Calculated properties

trigonal HgCd$_{2}$MgTe$_{4}$ [P3m1] was studied in sX-LDA, where its theoretical widest DOS gap near the Fermi level E$_{F}$ equals 0.908 eV and its theoretical occupied-unoccupied gap equals 0.908 eV.
A sheet of SrMgBiI [R-3m] (1 layer) was studied in HSE06+D3, where its conduction band minimum below the vacuum level equals 3.40 eV.